First-principles data

| compound | space group | case | functional | remark | result |
|---|---|---|---|---|---|
| gas-phase oxidative-addition pathway from Ru(CO)₃ + CH₄ to RuH(CH₃)(CO)₃ | - | - | r2SCAN-D4//ωB97X-D3(BJ) | the same calculation in ωB97M-V missed its lab check on activation energies; part of the path wasn't followed, so the barrier may be higher | relative enthalpy ΔH of the singlet TS at 298 K (separated reactants as zero) -11.1 kJ mol⁻¹ |
| neon–rhodium neutral-atom pair in isolation | - | collision: head-on, energy: CM frame, electronic state: lowest found | scalar-relativistic PBE0 | not checked against measurements | distance of closest approach at 1 eV 2.019 Å; distance of closest approach at 3 eV 1.709 Å; distance of closest approach at 10 eV 1.430 Å; distance of closest approach at 30 eV 1.190 Å; distance of closest approach at 100 eV 0.921 Å; distance of closest approach at 300 eV 0.688 Å |
| C2H2 adsorbed on Ir(111), with a quarter layer of O in fcc hollows (2×2) | - | coverage 0.98 per nm², intact | r2SCAN+rVV10 | a bond of the surface opens; some Bader basins are ill defined | net Bader charge of the adsorbate 0.70 e |
| gaseous TaMe5 | - | name: pentamethyltantalum | binary-encounter-Bethe (BEB) theory on Hartree-Fock orbitals with an ωB97M-V threshold | not checked against measurements; Hartree-Fock's electronic state may differ from DFT's | electron-impact total ionization cross section (TICS) at 70 eV 20.6 Å²; electron-impact total ionization cross section (TICS) at 100 eV 19.8 Å²; electron-impact total ionization cross section (TICS) at 200 eV 15.5 Å²; electron-impact total ionization cross section (TICS) at 500 eV 8.95 Å²; electron-impact total ionization cross section (TICS) at 1000 eV 5.40 Å² |
| reaction of HF₂⁻ with Si(OSiH₃)(GeH₃)₂-GeH₃ in water, breaking the Si–Ge bond (cluster model of native-oxide-covered SiGe) | - | 3 additional explicit water molecules, 1 M etchant, associative mechanism | ωB97M-V/C-PCM//B3LYP-D4 | this method missed its lab check; the change with temperature is unreliable; rough, as its top isn't a saddle; ωB97M-V's barriers for Ge and SiGe are far above those from measured etch rates | log10(k_Eyring/s⁻¹) per bond at 80 °C with 1 mol/L etchant 2.0 |
| bare Ru(0001) | - | reaction HfCp(NMe2)3 → Hf(C5H5)(NMe2)2* + NMe2* (HfCp(NMe2)3 = (cyclopentadienyl)tris(dimethylamido)hafnium), 1.01 nm² cell | r2SCAN+rVV10 | not checked against measurements | reaction energy from the separated reactants to the adsorbed products -2.79 eV |
| wurtzite ZnO | P63mc | H on O's site, charge +1 | r²SCAN | - | shortest H–Zn distance around H (×3) 1.93 Å; H–Zn distance (4th nearest Zn atom) 2.46 Å |
| amorphous TiO₂ surface bearing 4.1 OH groups per nm² | - | reaction O-H* + Hf(NMe2)4 → O-Hf(NMe2)3* + HNMe2 (Hf(NMe2)4 = tetrakis(dimethylamido)hafnium) at a full inhibitor layer of acetic acid (bound by AcOH + OH* → C2H3O2* + H2O; 4.1 per nm²), less one molecule per cell,, 1.46 nm² of surface per supercell | optB88-vdW//r2SCAN+rVV10 | not checked against measurements; from a constrained structure, not a true saddle; one patch of a glass that a learned potential made | ΔETS (vs. separated reactants) -1.44 eV; change in transition-state energy due to the inhibitor (inhibited − uninhibited, most favorable site on each) 0.73 eV |
| beta-Si3N4 | P63/m | Sn on Si's site, neutral, 1e20 defects/cm³, averaged over directions | PBEsol (partly with r2SCAN force constants) + T-matrix and Boltzmann transport | the same calculation in r2SCAN missed its lab check; may not be converged in the phonon mesh; this method makes the pure crystal's conductivity far too high | lattice thermal conductivity κL at 300 K in the mass-only approximation for defect scattering 73.0 W/(m K); lattice thermal conductivity κL at 300 K including only the force-constant perturbation of the defect 99.2 W/(m K) |
| the gas-phase dissociative ionization e⁻ + YCl2(SMe) → YCl(SMe)⁺ + Cl + 2 e⁻ | - | - | B2GP-PLYP-D3(BJ)//ωB97X-D3(BJ) | not checked against measurements | thermochemical reaction threshold ΔE(0 K) 11.43 eV |
| gas-phase ion-pair formation e⁻ + AlMe2(NH3) → AlMe2⁻ + NH3⁺ + e⁻ | - | - | ωB97M-V//ωB97X-D3(BJ) | not checked against measurements | thermochemical reaction threshold ΔE(0 K) 9.99 eV |
| hydroxylated ZrO₂ (monoclinic) (1̄11), 4.5 bridging OH/nm^2 | - | reaction O-H* + (O)2Zr(NMe2)2* → (O)3Zr(NMe2)* + HNMe2 (later ligand exchange; following O-H* + Zr(NMe2)4 → O-Zr(NMe2)3* + HNMe2 and then O-H* + O-Zr(NMe2)3* → (O)2Zr(NMe2)2* + HNMe2; the grafted Zr is bonded to four O of the surface), slab model with a 1.33 nm² lateral cell | ωB97M-V//r2SCAN+rVV10 | not checked against measurements; the initial surface has a lower form | reaction energy to infinitely separated products (best site among those sampled) 0.80 eV |
| W | Im-3m | free-standing 4.04 nm thick (110) film, 18 atomic layers, 300 K, current along [001] | PBEsol + non-self-consistent spin-orbit coupling on rescaled r2SCAN geometries | not checked against measurements | ballistic conductance per unit width at E − EF = -0.2 eV 46.5 G₀/nm; ballistic conductance per unit width at E − EF = -0.1 eV 46.8 G₀/nm; ballistic conductance per unit width at E − EF = +0.1 eV 51.0 G₀/nm; ballistic conductance per unit width at E − EF = +0.2 eV 55.5 G₀/nm |
| amorphous In-Ga-Zn-O (In:Ga:Zn = 1:3:2) | - | O atom (neighbours Zn at 1.89 Å (which has 4 O), In at 2.03 Å (6 O), In at 2.18 Å (5 O)), no defects, quench #1, broadening = 1 eV, energy calibrated to expt. ZnO peak | r2SCAN with half a core hole | such values missed their lab check; a learned potential made the glass | position of the 5th of 5 absorption peaks at the O K edge 547.1 eV |
| Ir₃CaSi₇ | R3̄c | r2SCAN-optimized geometry | HSE06 + Boltzmann transport with a constant mean free path | not checked against measurements | Δρ⊥/ρ0 (orbital, averaged over three axes, Bλ = 100 T·nm) 2.2 %; Δρ⊥/ρ0 (orbital, averaged over three axes, Bλ = 1000 T·nm) 48 %; orbital LMR at B × MFP = 100 T nm (mean of three axes) 1.0 %; orbital LMR at B × MFP = 1000 T nm (mean of three axes) 21 % |
| Cu2O(100) with 5.6 bridging OH per nm² (a model of copper's native oxide) | - | reaction O-H* + HfCp(OMe)3 → O-Hf(OMe)3* + CpH (HfCp(OMe)3 = (cyclopentadienyl)trimethoxohafnium), 1.43 nm² cell | rev-vdW-DF2//r2SCAN+rVV10 | not checked against measurements | reaction energy from the separated reactants to the adsorbed products -0.97 eV; E(separated products) − E(separated reactants) -0.64 eV; E_des of the gaseous product 0.34 eV |
| amorphous SiO2 with 4.1 OH per nm² | - | band of the twist of SiH2 bonded to I and O (one mode per cell) at the reacting site after the step O-H* + SiH2I2 → O-SiH2I* + HI, 1.5 nm² cell | GGA-PBEsol | not checked against measurements; one small patch, and a learned potential made the glass; the product may have lower forms | absolute IR intensity A per cell (E-field perpendicular to the surface) 9.1 km/mol |
| [Cu(C₂H₇NO)(OH)(H₂O)₂]⁺ in aqueous solution | - | square pyramidal, doublet, ligand bound by 1 alcohol OH and 1 amine N, protonated at coordinated alcohol O; ligand, in any protonation state: ethanolamine | ωB97M-V/SMD//B3LYP-D4 with no outer waters | - | q_IAO(Cu) 1.40 e; intrinsic atomic orbital charge on the ethanolamine ligand 0.25 e; IAO charge per coordinated H2O (avg.) 0.06 e; intrinsic atomic orbital (IAO) charge of the hydroxo ligand -0.77 e; IAO partial charge of the most positively charged hydrogen atom 0.435 e; Cu atomic spin density 0.73 |
| HCOOH adsorbed on hydroxylated α-Al2O3(0001), with 15.3 bridging OH per nm² | - | coverage 0.73 per nm², intact | RPBE-D3//r2SCAN+rVV10 | not checked against measurements | ΔE_ads (negative means binding) -0.94 eV |
| wurtzite BeO | P63mc | As on O's site, charge -1, no free-carrier scattering, 1e20 defects/cm³, averaged over directions | r2SCAN + T-matrix and Boltzmann transport | this method missed its lab check on dopants that give free carriers; the defect's scattering is probably a little low; the change in the bonds probably reaches beyond the atoms calculated | lattice thermal conductivity κL at 300 K including only the force-constant perturbation of the defect 180 W/(m K) |
| clean AlN(000-1)-2×2 with Al adatoms | - | reaction NH3(g) → NH2* + H* (dissociative adsorption; NH2 goes to the Al adatom and H to the N rest atom) at an adatom and the nearest rest atom (bare Al and bare N), 1.00 nm² cell | transition-state theory on HSE06-D3(BJ)//r2SCAN+rVV10 | r2SCAN+rVV10 missed its lab check on barriers | log10 k (s⁻¹) for barrier crossing from the adsorbed state, 1100 °C 10.6; log10 k (s⁻¹) for barrier crossing from the adsorbed state, 1350 °C 10.8; log10 k (s⁻¹) for barrier crossing from the adsorbed state, 1600 °C 10.9 |
| gaseous Hf(OMe)4(CO)⁺ | - | doublet, cation of: carbonyltetramethoxohafnium | ωB97X-D3(BJ) | - | highest Hirshfeld spin population on any one OMe ligand 0.95; Hirshfeld ρs(CO ligand) 0.00 |
| H-decorated O vacancy near the interface of amorphous Al₂O₃ on amorphous InGaZnO₄ | - | in the amorphous Al₂O₃, 2.0 Å away from interface 2 | r²SCAN | one site in one model; a lower structure may be missing; the passivant doesn't stay bonded at the defect; a nearby site is lower; a lower state of another sort isn't counted; includes a wider rearrangement of the stack; not checked against measurements | hydrogen binding energy with respect to interstitial H 5.2 Å into amorphous Al₂O₃ (positive = bound), Fermi level at the valence-band maximum of amorphous InGaZnO₄ 0.00 eV; binding energy (positive if bound) relative to interstitial H 5.2 Å into the amorphous Al₂O₃, Fermi level at mid-gap of amorphous InGaZnO₄ 0.00 eV; E_bind (> 0 if bound) relative to interstitial H 5.2 Å into amorphous Al₂O₃, EF at CBM (a-InGaZnO₄) 0.00 eV |
| Sn₃NiSr | I4mm | r2SCAN-optimized geometry | HSE06 + Boltzmann transport with a constant relaxation time | the same calculation in r2SCAN missed its lab check on Hall coefficients for a constant mean free path; a component's sign depends on the scattering that is assumed | initial slope dρ_H/dB of the ordinary Hall resistivity for B ∥ a at 295 K (negative if electron-like) 4.20 ×10⁻¹⁰ m³/C; weak-field ordinary Hall constant at 295 K for a c-axis field (positive if hole-like) 4.79 ×10⁻¹⁰ m³/C; ordinary Hall effect (OHE) coefficient averaged over orientations at 295 K (weak field, negative for electrons) 4.40 ×10⁻¹⁰ m³/C |